Computed values

Compound, Symmetry, System, Functional, Calculated smallest direct gap [eV]
ordered Sc0.375Ga0.125Al0.5N, "Cm, No. 8", -1% biaxial strain parallel to (010), DFT-r2SCAN, 3.734